{"compound": "freestanding ZrO₂ membrane with (010) faces and 6 cation layers, derived from the monoclinic P21/c polymorph", "system": "adsorbate density 2 HCl/27 Å² on each face", "method": "r2SCAN+rVV10", "remark": "not checked against measurements", "effective coordination number (ECoN) of cation layer 1, counted from the surface (average of the two surfaces)": 6.7, "effective coordination number (ECoN) of cation layer 2, counted from the surface (average of the two surfaces)": 6.8, "effective coordination number (ECoN) of cation layer 3, counted from the surface (average of the two surfaces)": 6.7}
{"compound": "free-standing (111) slab of polar orthorhombic (Pca21) Hf₀.₅Zr₀.₅O₂ with 2 cation layers", "system": "spontaneous polarization along c, Hf/Zr/Hf/Zr plane sequence, 4 H₂O/45 Å² adsorbed on each face, 1 H⁺/45 Å² shifted from the + face to the − face", "method": "r2SCAN+rVV10", "remark": "not checked against measurements", "ECoN in cation layer 1 (numbered from the positive face of the polarization)": 6.8, "ECoN in cation layer 2 (numbered from the positive face of the polarization)": 6.6}
{"compound": "nonpolar o-phase (Pbcn) HfO₂ (100) film with 6 layers of metal ions and vacuum on both sides", "system": "planes indexed using lattice constants 4.9, 5.7, 5.2 Å, after adsorption of 1 HF on each face of the 30 Å² cell", "method": "r2SCAN+rVV10", "remark": "not checked against measurements", "effective coordination number (ECoN) of cation layer 1, counted from the surface (average of the two surfaces)": 5.2, "effective coordination number (ECoN) of cation layer 2, counted from the surface (average of the two surfaces)": 5.9, "effective coordination number (ECoN) of cation layer 3, counted from the surface (average of the two surfaces)": 5.9}